Calculated properties

When interstitial hydrogen near the interfaces of SiO$_2$ with the two polar faces of Al$_{0.25}$Ga$_{0.75}$N (2.4 Å into the amorphous SiO2 from interface 1, the metal face, (0001), of Al0.25Ga0.75N against SiO2, bonded to 1 O at charge +1, bonded to 1 Al + 1 Si at charge -1) is calculated with HSE (remark: one site in one model; shallow levels aren't counted; its depth differs with its charge), the stable defect charge at E$_F$ − E$_V$ = 0, with E$_V$ that of Al$_{0.25}$Ga$_{0.75}$N is 1 e and the stable charge state for the Fermi level at the Al$_{0.25}$Ga$_{0.75}$N conduction band minimum is -1 e.
We ran HISS on an N dangling bond (backed by two Al and one Ga) with added F near the interface of Si3N4 on the polar faces of Al0.25Ga0.75N (1.0 Å into the Al0.25Ga0.75N from interface 2, the N face, (000-1), of Al0.25Ga0.75N against Si3N4) (remark: one site in one model; shallow levels aren't counted; a lower structure may be missing; the passivant doesn't stay bonded at the defect; the defect moves or rebonds away from this site; a nearby site is lower; a lower state of another sort isn't counted; its depth differs with its charge) and found that its stable defect charge at E$_F$ − E$_V$ = 0, with E$_V$ that of Al$_{0.25}$Ga$_{0.75}$N is 0.00 e and its stable charge state for the Fermi level at the Al$_{0.25}$Ga$_{0.75}$N conduction band minimum is -2 e.